Computed values

Task: estimate the PBEsol result for randomly distributed Ti vacancies in Al3Ti in I4/mmm (D022 structure, 12.0 per 100 lattice sites, or 48% of the Ti sites) (remark: many defects may have changed form on relaxing; a cell changed shape, which a film might not allow).
Answer: typical nearest-neighbour Ti–Ti separation 3.79 angstrom, typical interatomic distance from titanium to the closest aluminum atom 2.71 angstrom and typical nearest-neighbour Al–Al separation 2.70 angstrom

Q: What does PBEsol give for a-Al2Ti (melt-quenched) (remark: a learned potential made the glass)?
A: The typical nearest Ti–Ti distance is 2.85 angstrom, the typical Ti–Al distance (closest Al to each Ti) is 2.66 angstrom and the typical nearest Al–Al distance is 2.61 angstrom.